Simulation summary

DFT (PBE) predicts that Cs4BiNbBr4Cl8 (C2/m) has a calculated density of 3.400 g/cm³, an average nearest-neighbor distance of 2.809 Å, a lattice parameter a of 13.68 Å, a unit-cell parameter b of 7.876 Å, a c lattice constant of 13.74 Å and a conventional unit-cell parameter β of 108.6 deg.
DFT (LDA) predicts that an atomically thin sheet of InGaSe₂ (#156) (3 ML) (remark: doubtful) has an E_vac − E_VBM of 5.8 eV.